DFT results

[PET-OMat-S (machine-learned potential)] inverse Heusler Fe2CoSi [F-43m]: atomic volume = 11.0 Å3/atom
[r2SCAN] monoclinic AuSnAs [C2]: atomic volume = 25.2 Å3/atom